Simulation summary

When Sc13Cu11B2O26 (space group P1) (far pair) is calculated with r2SCAN, the shortest distance between the two B atoms is 5.512 Å.

We ran r2SCAN on Ba4BO7 (space group P1) (close pair) and found that its shortest distance between the two B atoms is 1.471 Å.